## Nb$_3$Al$_5$O$_{12}$ in Cmcm
an independent-particle absorption spectrum (r2SCAN+rVV10, shifted to HSE06's gap) results
theoretical height of the onset of absorption above the band gap: 0.18 eV
birefringence at 589 nm: 1.152
refractive index at 589 nm: 2.79

## NdAsSe in Imm2, gap: HSE06, wavelength: 589, thickness: 500
an independent-particle absorption spectrum (r2SCAN+rVV10, shifted to HSE06's gap) results
remark: 4f levels left out
theoretical height of the onset of absorption above the band gap: 0.02 eV
refractive index at 589 nm: 3.54
birefringence at 589 nm: 1.263

## β-GaSe in P63/mmc
an independent-particle absorption spectrum (r2SCAN, shifted to HSE06's gap) results
theoretical height of the onset of absorption above the band gap: 0.26 eV
birefringence at 589 nm: 0.056
refractive index at 589 nm: 2.97
observed: GaSe (P-6m2): size of the birefringence 0.34; GaSe (phase not stated): refractive index 2.75 (single crystal, at 1547 nm)

## Ga$_5$As$_5$H$_5$I$_2$BrCl$_2$ in Pmn2$_1$
an independent-particle absorption spectrum (r2SCAN, shifted to HSE06's gap) results
theoretical height of the onset of absorption above the band gap: 0.30 eV
birefringence at 589 nm: 0.310
refractive index at 589 nm: 2.46

## Tl4CdNb2O8 in P-4
an independent-particle absorption spectrum (r2SCAN, shifted to HSE06's gap) results
theoretical height of the onset of absorption above the band gap: 0.23 eV
birefringence at 589 nm: 0.150
refractive index at 589 nm: 2.02

## tetragonal Ba₁₀ThTe₂₄ in P422
an independent-particle absorption spectrum (r2SCAN+rVV10, shifted to HSE06's gap) results
theoretical height of the onset of absorption above the band gap: 1.03 eV
birefringence at 589 nm: 1.415
refractive index at 589 nm: 3.77

## copper(II) oxide (CuO) in C2/c, gap: own, wavelength: 589, thickness: 30
r2SCAN+U results
theoretical height of the onset of absorption above the band gap: 0.32 eV
theoretical Kane energy of the transition across the least direct gap: 0.00 eV
refractive index at 589 nm: 4.18
birefringence at 589 nm: 2.278
observed: CuO (tenorite, C2/c): refractive index 2.63 (at 589 nm), size of the birefringence 0.54 (single crystal)

## TiHfPb$_4$O$_8$ in P-4b2
an independent-particle absorption spectrum (r2SCAN, shifted to HSE06's gap) results
theoretical height of the onset of absorption above the band gap: 0.35 eV
birefringence at 589 nm: 0.039
refractive index at 589 nm: 2.37